NaBaF3 in Pm-3m by WC => directional harmonic mean hole mass ⟨1/mh*⟩⁻¹ 2.019 m_0
lutetium niobate in P2_1 by PBEsol (remark: doubtful) => directional harmonic mean hole mass ⟨1/mh*⟩⁻¹ 2.123 m_0
YGaN2 in R-3m by revPBE => directional harmonic mean hole mass ⟨1/mh*⟩⁻¹ 0.666 m_0
ordered In0.5Ga0.5S, ultrathin sheet, biaxially strained in plane by +0.5% by optB86b-vdW => directional harmonic mean hole mass ⟨1/mh*⟩⁻¹ 3.529 m_0, ΔE vs. the undeformed cell 0.300 meV/atom, mean in-plane stress (σxx + σyy)/2 (negative in compression) 0.439 N/m
Sr3HfSn2O9 in P4/mmm by r²SCAN (remark: doubtful) => directional harmonic mean hole mass ⟨1/mh*⟩⁻¹ 1.681 m_0
Si3GeN4SeO in P1, (100) biaxial strain, ε = -1.5% by PBE (remark: doubtful) => directional harmonic mean hole mass ⟨1/mh*⟩⁻¹ 1.874 m_0
ordered WS1.5Se0.5 in P3m1 by PBE => directional harmonic mean hole mass ⟨1/mh*⟩⁻¹ 0.747 m_0
CdHg2Zn2S5 in Imm2, (010) biaxial strain, ε = +0.75% by r²SCAN => directional harmonic mean hole mass ⟨1/mh*⟩⁻¹ 0.306 m_0, ΔE vs. the undeformed cell 0.712 meV/atom, half-trace of the in-plane stress tensor (compression negative) 0.739 GPa
monoclinic hafnium oxide, (100) biaxial strain, ε = -0.5% by optB86b-vdW => directional harmonic mean hole mass ⟨1/mh*⟩⁻¹ 2.362 m_0
Mn2Ta2O7 in Fd-3m, (001) biaxial strain, ε = -0.8% by PBE (remark: not the ground state) => directional harmonic mean hole mass ⟨1/mh*⟩⁻¹ 1.879 m_0, max. atomic spin moment ms 4.547 Bohr magnetons, ΔE vs. the undeformed cell 1.613 meV/atom, half-trace of the in-plane stress tensor (compression negative) -2.392 GPa
BST50 in P4/mmm, (001) biaxial strain, ε = +1.5% by PBEsol (remark: doubtful) => directional harmonic mean hole mass ⟨1/mh*⟩⁻¹ 1.143 m_0
Na3Co3GeO8 in P2/m by PBEsol+U => directional harmonic mean hole mass ⟨1/mh*⟩⁻¹ 3.129 m_0